Simulation summary

At the G0W0@ωB97X-D3(BJ)//ωB97X-D3(BJ) level, gaseous TaI3 (name: tantalum triiodide) (remark: not checked against measurements; a ground state's spin is unsure) shows a binding energy of the occupied level numbered 1 from the HOMO, degenerate sets counted once of 7.1 eV, a binding energy of the occupied level numbered 2 from the HOMO, degenerate sets counted once of 8.3 eV, a binding energy of the occupied level numbered 3 from the HOMO, degenerate sets counted once of 9.8 eV, a binding energy of the occupied level numbered 4 from the HOMO, degenerate sets counted once of 10.2 eV, a binding energy of the occupied level numbered 5 from the HOMO, degenerate sets counted once of 10.5 eV and a binding energy of the occupied level numbered 6 from the HOMO, degenerate sets counted once of 10.6 eV.
According to rev-vdW-DF2, the reaction Rh(CH2CHCH2)(CO)2(g) + 21/4 O2(g) → Rh(s) + 5 CO2(g) + 5/2 H2O(g) (remark: this method missed its lab check, putting depositions too far uphill) has an electronic energy change of the reaction, ΔE of -23.22 eV, a free energy change of the reaction at 200 °C, 1 bar of each gas of -23.45 eV, a free energy change of the reaction at 300 °C, 1 bar of each gas of -23.54 eV and a free energy change of the reaction at 400 °C, 1 bar of each gas of -23.62 eV.
At the r²SCAN with semicore states level, an In atom (bonded to 6 O at 2.07 to 2.42 Å) in amorphous oxide of In and Zn in the atomic ratio 1:5 (quenched, defect-free, sample ID 5) (remark: such values missed their lab check, which had only other elements; a learned potential made the glass) shows a nuclear quadrupole interaction constant C_Q(¹¹⁵In) of -313 MHz.
At the r2SCAN level, Mg on Si's site next to Si on N's site in β-Si3N4 (space group P63/m) (charge +1, on the N site with 3 Si at 1.73 Å) (remark: such values missed their lab check) shows a N 1s core-electron binding energy shift ΔCEBE referenced to defect-free bulk (initial-state model, mean of 2 atoms at a distance of 4.1 Å from the defect centre) of 0.69 eV and a N 1s binding energy shift relative to defect-free bulk in the initial-state approximation (single atom 4.3 Å from the defect centre) of 0.53 eV.
According to r²SCAN on HSE06 geometries, a substitutional Cu impurity at the Y site (CuY) in cubic yttrium oxide (space group Ia-3) (charge +1, spin 1/2, on the Y site with 6 O at a mean 2.28 Å, about C1 symmetry, nucleus: Y with 6 O at 2.20 to 2.29 Å, 2.27 Å from the atom with the most spin) has a Voronoi spin population of the atom of -0.012 electrons.
According to HSE06, a Fe–H defect pair (Fe_Ga–H_i) in β-gallium oxide (space group C2/m) (minimum-energy configuration at every charge state) (remark: the pair may not be bound; the supercell may bias an open shell's anisotropy; not checked against measurements) has a lowest eigenvalue of the elastic dipole tensor in charge state +2, with the Fermi level at the VBM (positive for lattice expansion) of -0.2 eV, a middle eigenvalue of the elastic dipole tensor, charge state +2, E_F at the valence band maximum (positive for lattice expansion) of 2.8 eV and a maximum eigenvalue of the elastic dipole tensor P_ij for q = +2 and E_F = E_VBM (positive = expansive) of 5.1 eV.
According to rev-vdW-DF2, the reaction Ru(dmbd)* → Ru(CH3C(CH)C(CH2)CH3)* + H* on Ru/Si-terminated CsCl-type RuSi(110) precovered with 14.4 Si per nm² (0.97 nm² cell, dmbd: 2,3-dimethylbutadiene) (remark: the barrier may be too high, as the path starts above the reactants' lowest state; the surface itself rearranges; the layer rearranges into a higher form than its reference, and a lower one may exist; the barrier may be too low, as DFT didn't follow the whole path) has a stretched C-H bond length in the TS geometry (bond breaking) of 1.57 Å, a magnitude of the TS imaginary frequency with the slab atoms held fixed of 847 cm⁻¹, a Bader charge on the adsorbate in the transition state (net) of -1.08 e and a ZPE correction to the forward barrier of -0.14 eV.
According to r2SCAN, orthorhombic rhodium silicide (Rh2Si) (space group Pnma) (Co2Si prototype, b < a < c setting, [100] tensile loading, other stresses relaxed to zero) has an interatomic distance for the most elongated Rh–Rh neighbor pair under 0% tensile strain of 2.847 Å, an interatomic distance for the most elongated Rh–Rh neighbor pair under 1% tensile strain of 2.880 Å, an interatomic distance for the most elongated Rh–Rh neighbor pair under 2.5% tensile strain of 2.929 Å, an interatomic distance for the most elongated Rh–Rh neighbor pair under 5% tensile strain of 3.015 Å, an interatomic distance for the most elongated Rh–Rh neighbor pair under 7.5% tensile strain of 3.103 Å and an interatomic distance for the most elongated Rh–Rh neighbor pair under 10% tensile strain of 3.190 Å.
At the PBEsol level, diffusion of N along the (11-24)[1-100] symmetric tilt GB in hcp Ru (remark: the same calculation in r2SCAN missed its lab check) shows a N interstitial migration barrier along [1-100] of 1.74 eV and a N interstitial migration barrier along [22-4-3] of 1.41 eV.
According to harmonic transition-state theory on RPBE//rev-vdW-DF2, the reaction Al(C2H5)2(acac)* → Al(C2H5)2* + acac* on Al/Cu-terminated θ-CuAl2(101) (acac: acetylacetonate) (remark: the barrier may be far too high, as the path may not begin at the reactant's lowest pose; DFT didn't follow the whole path; the reactant is unbound in this method, so this means little) has a decadic logarithm of the forward rate coefficient in s⁻¹ at 200 °C of 8.8, a decadic logarithm of the forward rate coefficient in s⁻¹ at 300 °C of 9.7 and a decadic logarithm of the forward rate coefficient in s⁻¹ at 400 °C of 10.4.
At the ωB97M-V/SMD//B3LYP-D4 level, aqueous-phase scission of the silicon–nitrogen bond in SiF3-NHCH3 (a molecular model for SiCN) by H3PO4 (microsolvated by 3 extra waters, 1 mol/L etchant, associative route) (remark: this method missed its lab check; ωB97M-V's Si-N barriers are far below those from measured etch rates) shows a gas-phase electronic component of the free-energy barrier at 25 °C of 78.5 kJ/mol, a continuum solvation correction ΔΔG_solv to the free-energy barrier at 25 °C of 9.8 kJ/mol, a contribution of the zero-point energy change to the free energy of activation at 25 °C of -16.1 kJ/mol, a thermal enthalpy contribution to the Gibbs free energy of activation at 25 °C of 3.6 kJ/mol and an entropy correction (-TΔS) to the Gibbs activation energy at 25 °C of -11.3 kJ/mol.
According to PBEsol, a Hf–vacancy defect pair (HfSn–VSn) in rutile tin dioxide (most stable configuration on the diffusion path) (remark: depends on the cell's size; not checked against measurements) has a lowest eigenvalue of the elastic dipole tensor in charge state -4, with the Fermi level at the VBM (positive for lattice expansion) of 12.0 eV, a middle eigenvalue of the elastic dipole tensor, charge state -4, E_F at the valence band maximum (positive for lattice expansion) of 15.5 eV and a maximum eigenvalue of the elastic dipole tensor P_ij for q = -4 and E_F = E_VBM (positive = expansive) of 16.7 eV.